amorphous indium gallium zinc oxide with an atomic ratio of In:Ga:Zn = 5:1:6, O atom (bonded to 2 In and 2 Zn; 3.13 Å from the defect) at interstitial H (charge +1; as a hydroxyl; nearest metals In at 2.6 Å, In at 2.7 Å, In at 2.7 Å, Zn at 2.9 Å and Ga at 2.9 Å) by r2SCAN (remark: not checked against measurements; a learned potential made the glass; includes a lasting rearrangement of the glass; without the cell's charged background, about 0.2 eV higher per unit of positive charge; with the core hole its sign may differ) → initial-state O 1s core-level binding energy shift relative to the O average in the defect-free film 0.09 eV, initial-state contribution to the O 1s binding energy shift, referenced to the same atom with no defect present 0.10 eV
amorphous InGaZnO4 cooled from the melt at 3 K/ps, O atom (bonded to 1 In and 2 Ga; to 1 In, 2 Ga and 1 Zn without the defect; 2.57 Å from the defect) at an O vacancy with one H 3.4 Å away (charge -1; as H on metal; the missing O was bonded to 2 Ga and 2 Zn; the metals nearest to the vacant site are Zn at 1.3 Å, Zn at 1.6 Å, Ga at 2.3 Å, In at 2.8 Å and Ga at 3.2 Å) by r2SCAN (remark: not checked against measurements; a learned potential made the glass; it may ionize in a larger cell; metals trap two of the electrons, and in HSE06 such forms are almost never as stable as charge +1; without the cell's charged background, about 0.2 eV higher per unit of positive charge; with the core hole its sign may differ) → initial-state O 1s core-level binding energy shift relative to the O average in the defect-free film -0.17 eV, initial-state contribution to the O 1s binding energy shift, referenced to the same atom with no defect present -0.18 eV
amorphous In-Ga-Zn oxide (In:Ga:Zn = 2:3:1), O atom (bonded to 3 Ga; to 1 In and 2 Ga without the defect; 3.62 Å from the defect) at interstitial H (charge +1; as a hydroxyl; nearest metals Ga at 2.3 Å, Ga at 2.5 Å, Ga at 2.5 Å, Ga at 2.9 Å and Zn at 3.0 Å) by r2SCAN (remark: not checked against measurements; a learned potential made the glass; includes a lasting rearrangement of the glass; without the cell's charged background, about 0.2 eV higher per unit of positive charge; with the core hole its sign may differ) → initial-state O 1s core-level binding energy shift relative to the O average in the defect-free film 0.63 eV, initial-state contribution to the O 1s binding energy shift, referenced to the same atom with no defect present 0.92 eV
amorphous Ga-Zn oxide (Ga:Zn = 5:1), O atom (neighbours Ga at 1.80 Å (which has 3 O), Ga at 1.90 Å (4 O), Ga at 1.92 Å (5 O); 2.82 Å from the defect) at an O vacancy holding one H (charge +1; as H on metal; the missing O was bonded to 3 Ga; nearest metals Ga at 1.7 Å, Ga at 1.8 Å, Ga at 2.6 Å, Ga at 3.3 Å and Ga at 3.4 Å) by r2SCAN (remark: not checked against measurements; a learned potential made the glass; includes a lasting rearrangement of the glass; without the cell's charged background, about 0.2 eV higher per unit of positive charge; with the core hole its sign may differ) → initial-state O 1s core-level binding energy shift relative to the O average in the defect-free film 0.51 eV, initial-state contribution to the O 1s binding energy shift, referenced to the same atom with no defect present 0.52 eV
amorphous indium gallium zinc oxide with an atomic ratio of In:Ga:Zn = 1:1:4, O atom (bonded to 1 In, 1 Ga and 2 Zn; 3.53 Å from the defect) at interstitial H (charge -1; as H on metal; nearest metals Zn at 1.6 Å, Zn at 1.7 Å, Ga at 3.0 Å, Ga at 3.1 Å and Zn at 3.6 Å) by r2SCAN (remark: not checked against measurements; a learned potential made the glass; usually not the lowest form at this charge; without the cell's charged background, about 0.2 eV higher per unit of positive charge; with the core hole its sign may differ) → initial-state O 1s core-level binding energy shift relative to the O average in the defect-free film 0.53 eV, initial-state contribution to the O 1s binding energy shift, referenced to the same atom with no defect present 0.06 eV
a-InZnO (In:Zn = 1:3), O atom (bonded to 1 In and 3 Zn; 3.64 Å from the defect) at interstitial H (charge +1; as a hydroxyl; nearest metals Zn at 2.4 Å, Zn at 2.4 Å, Zn at 2.5 Å, Zn at 2.5 Å and In at 3.0 Å) by r2SCAN (remark: not checked against measurements; a learned potential made the glass; includes a lasting rearrangement of the glass; without the cell's charged background, about 0.2 eV higher per unit of positive charge; with the core hole its sign may differ) → initial-state O 1s core-level binding energy shift relative to the O average in the defect-free film 0.07 eV, initial-state contribution to the O 1s binding energy shift, referenced to the same atom with no defect present 0.30 eV
a-InZnO (In:Zn = 2:1), O atom (bonded to 1 In and 3 Zn; to 2 In and 3 Zn without the defect; 3.33 Å from the defect) at an O vacancy holding two H (charge 0; as two H on metals; the missing O was bonded to 2 In and 2 Zn; nearest metals Zn at 2.1 Å, In at 2.3 Å, In at 2.5 Å, In at 3.0 Å and Zn at 3.3 Å) by r2SCAN (remark: not checked against measurements; a learned potential made the glass; includes a lasting rearrangement of the glass; with the core hole its sign may differ) → initial-state O 1s core-level binding energy shift relative to the O average in the defect-free film -0.10 eV, initial-state contribution to the O 1s binding energy shift, referenced to the same atom with no defect present 0.01 eV
amorphous In-Ga oxide (In:Ga = 1:1), O atom (bonded to 2 In and 1 Ga; 2.69 Å from the defect) at interstitial H (charge -1; as H on metal; nearest metals In at 1.8 Å, In at 2.2 Å, In at 2.5 Å, Ga at 3.0 Å and Ga at 3.2 Å) by r2SCAN (remark: not checked against measurements; a learned potential made the glass; usually not the lowest form at this charge; without the cell's charged background, about 0.2 eV higher per unit of positive charge; with the core hole its sign may differ) → initial-state O 1s core-level binding energy shift relative to the O average in the defect-free film -0.02 eV, initial-state contribution to the O 1s binding energy shift, referenced to the same atom with no defect present -0.02 eV
a-GaZnO (Ga:Zn = 1:5), O atom (bonded to 1 Ga and 2 Zn; 3.00 Å from the defect) at an O vacancy with one H 2.3 Å away (charge -1; as H on metal; the missing O was bonded to 1 Ga and 3 Zn; the metals nearest to the vacant site are Zn at 1.3 Å, Ga at 1.5 Å, Zn at 2.0 Å, Zn at 2.4 Å and Zn at 3.5 Å) by r2SCAN (remark: not checked against measurements; a learned potential made the glass; metals trap two of the electrons, and in HSE06 such forms are almost never as stable as charge +1; without the cell's charged background, about 0.2 eV higher per unit of positive charge; with the core hole its sign may differ) → initial-state O 1s core-level binding energy shift relative to the O average in the defect-free film -0.37 eV, initial-state contribution to the O 1s binding energy shift, referenced to the same atom with no defect present 0.13 eV
amorphous indium gallium zinc oxide with an atomic ratio of In:Ga:Zn = 1:4:1, O atom (bonded to 2 In and 1 Ga; 3.50 Å from the defect) at an O vacancy (charge +2; the missing O was bonded to 2 Ga and 1 Zn; nearest metals Zn at 2.0 Å, Ga at 2.3 Å, Ga at 2.6 Å, In at 3.0 Å and Ga at 3.7 Å) by r2SCAN (remark: not checked against measurements; a learned potential made the glass; includes a lasting rearrangement of the glass; without the cell's charged background, about 0.2 eV higher per unit of positive charge; with the core hole its sign may differ) → initial-state O 1s core-level binding energy shift relative to the O average in the defect-free film 0.12 eV, initial-state contribution to the O 1s binding energy shift, referenced to the same atom with no defect present -0.14 eV
a-GaZnO (Ga:Zn = 2:1), O atom (bonded to 2 Ga and 1 Zn; 2.92 Å from the defect) at an O vacancy holding one H (charge -1; as H on metal; the missing O was bonded to 2 Ga and 1 Zn; nearest metals Ga at 1.4 Å, Zn at 1.8 Å, Ga at 2.2 Å, Ga at 3.1 Å and Ga at 3.2 Å) by r2SCAN (remark: not checked against measurements; a learned potential made the glass; metals trap two of the electrons; without the cell's charged background, about 0.2 eV higher per unit of positive charge; with the core hole its sign may differ) → initial-state O 1s core-level binding energy shift relative to the O average in the defect-free film -0.32 eV, initial-state contribution to the O 1s binding energy shift, referenced to the same atom with no defect present 0.01 eV
a-InGaO (In:Ga = 1:5), O atom (bonded to 1 In and 2 Ga; 2.38 Å from the defect) at an O vacancy holding one H (charge +1; as H on metal; the missing O was bonded to 4 Ga; nearest metals Ga at 1.9 Å, Ga at 2.1 Å, Ga at 2.5 Å, Ga at 2.7 Å and Ga at 3.0 Å) by r2SCAN (remark: not checked against measurements; a learned potential made the glass; the structure isn't a minimum in HSE06; includes a lasting rearrangement of the glass; without the cell's charged background, about 0.2 eV higher per unit of positive charge; with the core hole its sign may differ) → initial-state O 1s core-level binding energy shift relative to the O average in the defect-free film -0.09 eV, initial-state contribution to the O 1s binding energy shift, referenced to the same atom with no defect present 0.19 eV